DFT results

Ag2AlBSe4 [I-4] by r2SCAN -> density 5.41 g/cm³, energy above competing phases 37 meV/atom, cohesive energy 3.63 eV/atom
AgCuCdSiS<sub>4</sub> [I-4, No. 82] by r2SCAN -> density 4.44 g/cm³, energy above competing phases 11 meV/atom, cohesive energy 3.64 eV/atom
Na2Sn2Se3 [I213] by r2SCAN+rVV10 -> density 4.68 g/cm³, cohesive energy 3.25 eV/atom
ZrTaN [P4/nmm, No. 129] by r2SCAN -> density 10.95 g/cm³, energy above competing phases 33 meV/atom, cohesive energy 7.42 eV/atom, states at Fermi level 0.47 per eV per atom
SrPd5 [P6/mmm] by r2SCAN -> density 9.24 g/cm³, energy above competing phases -12 meV/atom, cohesive energy 4.10 eV/atom, states at Fermi level 0.87 per eV per atom; vs experiment: density 9.266 g/cm³ (Cu5Ca type)
Rh4Zn3As [P4/mmm] by PBEsol -> density 10.69 g/cm³, energy above competing phases 22 meV/atom, states at Fermi level 0.28 per eV per atom
CaNi<sub>4</sub>As<sub>3</sub> [Pnma, No. 62] by r2SCAN -> density 6.70 g/cm³, energy above competing phases 27 meV/atom, cohesive energy 4.20 eV/atom, states at Fermi level 0.62 per eV per atom
HfNb6Mo2 [C2/m] by r2SCAN -> density 9.61 g/cm³, energy above competing phases 13 meV/atom, cohesive energy 6.30 eV/atom, states at Fermi level 1.07 per eV per atom
Th2B2C3 [C2/m] by r2SCAN -> density 9.00 g/cm³, energy above competing phases -24 meV/atom, cohesive energy 7.27 eV/atom, states at Fermi level 0.16 per eV per atom
Rb<sub>2</sub>K<sub>4</sub>Co<sub>2</sub>O<sub>5</sub> [P4<sub>2</sub>/mnm, No. 136] by r2SCAN+rVV10 -> density 3.41 g/cm³, energy above competing phases -6 meV/atom, cohesive energy 3.65 eV/atom
Cu<sub>3</sub>SiO<sub>4</sub> [Cmme, No. 67] by r2SCAN -> density 4.68 g/cm³, energy above competing phases 94 meV/atom, cohesive energy 4.89 eV/atom
TiP [I4<sub>1</sub>md, No. 109] by r2SCAN -> density 4.19 g/cm³, cohesive energy 5.16 eV/atom, states at Fermi level 0.603 per eV per atom; vs experiment: TiP (P63/mmc): density 4.08 g/cm³ (crystal or theoretical maximum density)